First-principles data

[PBEsol on r2SCAN geometries] hexagonal dipalladium silicide (P-62m), vacancy-assisted tungsten migration, Pd-site substitutional–vacancy pair, vacancy also on the Pd site (remark: not checked against measurements): solute-vacancy binding energy (positive if they attract) = 0.20 eV
[PBEsol on r2SCAN geometries] NbSi2 (P6222), Ag migration by the vacancy mechanism, on Si's site, paired with a vacancy of Si (remark: not checked against measurements): solute-vacancy binding energy (positive if they attract) = 0.17 eV
[RPBE on r2SCAN geometries] cubic gold dialuminide (Fm-3m), vacancy-assisted titanium migration, Al-site substitutional–vacancy pair, vacancy also on the Al site (remark: not checked against measurements): solute-vacancy binding energy (positive if they attract) = 0.04 eV
[PBEsol on r2SCAN geometries] hexagonal tantalum disilicide (P6222), vacancy-assisted indium migration, Si-site substitutional–vacancy pair, vacancy also on the Si site (remark: not checked against measurements): solute-vacancy binding energy (positive if they attract) = 0.25 eV
[RPBE on r2SCAN geometries] cubic hafnium(IV) carbide (Fm-3m), vacancy-assisted scandium migration, Hf-site substitutional–vacancy pair, vacancy also on the Hf site (remark: not checked against measurements): solute-vacancy binding energy (positive if they attract) = 0.54 eV
[r²SCAN] RuTi (Pm-3m), Na migration by the vacancy mechanism, on Ru's site, paired with a vacancy of Ru (remark: not checked against measurements): solute-vacancy binding energy (positive if they attract) = 0.05 eV
[r²SCAN] hexagonal molybdenum monophosphide (P-6m2), vacancy-assisted manganese migration, P-site substitutional–vacancy pair, vacancy also on the P site (remark: not checked against measurements): solute-vacancy binding energy (positive if they attract) = 0.01 eV
[optB86b-vdW on r2SCAN geometries] hexagonal tantalum(III) nitride (P-6m2), vacancy-assisted gallium migration, N-site substitutional–vacancy pair, vacancy also on the N site (remark: not checked against measurements; may not be converged with the cell's size): solute-vacancy binding energy (positive if they attract) = 0.78 eV
[optB86b-vdW on r2SCAN geometries] tetragonal Al3Ru2 (I4/mmm), vacancy-assisted iridium migration, Al-site substitutional–vacancy pair, vacancy also on the Al site (remark: not checked against measurements; the host rearranges differently round the pair and the lone vacancy; in the lowest pair an atom of Ru has filled the Al vacancy and left its own site empty): solute-vacancy binding energy (positive if they attract) = 0.75 eV
[r²SCAN] cubic AlOs (Pm-3m), vacancy-assisted molybdenum migration, Al-site substitutional–vacancy pair, vacancy also on the Al site (remark: not checked against measurements; in the lowest pair an atom of Os has filled the Al vacancy and left its own site empty): solute-vacancy binding energy (positive if they attract) = 0.08 eV
[RPBE on r2SCAN geometries] cubic rhodium aluminide (Pm-3m), vacancy-assisted lanthanum migration, Al-site substitutional–vacancy pair, vacancy also on the Al site (remark: not checked against measurements): solute-vacancy binding energy (positive if they attract) = 0.43 eV
[RPBE on r2SCAN geometries] hexagonal titanium diboride (P6/mmm), vacancy-assisted rhodium migration, Ti-site substitutional–vacancy pair, vacancy also on the Ti site (remark: not checked against measurements; may not be converged with the cell's size): solute-vacancy binding energy (positive if they attract) = 0.61 eV
[r²SCAN] cubic zirconium(III) nitride (Fm-3m), vacancy-assisted hafnium migration, Zr-site substitutional–vacancy pair, vacancy also on the Zr site (remark: not checked against measurements): solute-vacancy binding energy (positive if they attract) = 0.06 eV
[RPBE on r2SCAN geometries] hexagonal tantalum diboride (P6/mmm), vacancy-assisted gold migration, Ta-site substitutional–vacancy pair, vacancy also on the Ta site (remark: not checked against measurements): solute-vacancy binding energy (positive if they attract) = 1.05 eV
[PBEsol on r2SCAN geometries] Ti2AlN (P63/mmc), Nb migration by the vacancy mechanism, on Al's site, paired with a vacancy of Al (remark: not checked against measurements): solute-vacancy binding energy (positive if they attract) = 0.02 eV
[optB86b-vdW on r2SCAN geometries] hexagonal hafnium diboride (P6/mmm), vacancy-assisted rhodium migration, Hf-site substitutional–vacancy pair, vacancy also on the Hf site (remark: not checked against measurements; may not be converged with the cell's size): solute-vacancy binding energy (positive if they attract) = 0.46 eV